Simulation summary

Q: What does DFT (r2SCAN) give for ZrTaSi [P4/nmm]?
A: The density of states within about 0.2 eV of the Fermi level is 0.405 states/eV per atom, the Drude plasma energy (mean over directions) is 4.210 eV, the Drude plasma energy (in the basal plane) is 4.777 eV, the Drude plasma energy (along c) is 2.741 eV, the resistivity times mean free path, ρλ (mean over directions) is 16.84 10⁻¹⁶ Ω m² and the resistivity times mean free path, ρλ (in the basal plane) is 13.71 10⁻¹⁶ Ω m².

Q: What does WC give for BaY2Ag3 [P4/mmm]?
A: The density of states within about 0.2 eV of the Fermi level is 0.744 states/eV per atom.